Computed values

Task: estimate the GW (G₀W₀@PBE) result for trigonal Ga₄SeS₃ (space group P3m1).
Answer: computed energy gap 2.2 eV

Task: estimate the DFT (PBE) result for monoclinic Be₂ZnCdO₄ (space group Pm) (-0.5% uniaxial strain along [100]).
Answer: computed energy gap 1.5 eV